First-principles data

Within SCAN+rVV10, Al$_{3}$Ga$_{2}$P$_{3}$Se$_{3}$ (Pmm2) is found to have a volume of 22 Å³/atom.